According to DFT (r2SCAN), S on N's site next to a vacancy of Ga in wurtzite GaN [P63mc] (net spin 3 μB at charge +1 and 2 μB at charge 0, in a metastable form at charge 0) (remark: the spin is unsure; from an extrapolated curve; such barriers missed their lab check, and real ones can be far lower) has an E_b,p (classical, CC diagram, q = 0 before capture) of 0.02 eV.
At the hybrid DFT (HSE06) level, a Zr atom occupying a Hf lattice site complexed with a La atom occupying a Hf lattice site (Zr(Hf)–La(Hf)) in baddeleyite-type HfO₂ (spin-polarized, total moment 2 μB at charge state +1 and 1 μB at charge state 0) (remark: from an extrapolated curve; such barriers missed their lab check, and real ones can be far lower) shows a classical electron capture barrier at charge +1 from the configuration coordinate diagram of 2.49 eV.